First-principles data

| formula | system | functional | shortest distance from the molecule's S to the sheet's O [Å] | longest S-H bond length in the molecule [Å] | widening of the opening (mean in-plane move of the nearest atoms away from the guest) [Å] | largest displacement of an atom of the sheet [Å] | deformation energy of the sheet [eV] | net spin moment [μB] |
|---|---|---|---|---|---|---|---|---|
| single H2S molecule interacting with a perfect freestanding hexagonal SiO2 bilayer | at the transition state for passing through | r2SCAN+rVV10 | 2.65 | 1.339 | 0.10 | 0.27 | 0.57 | 0.00 |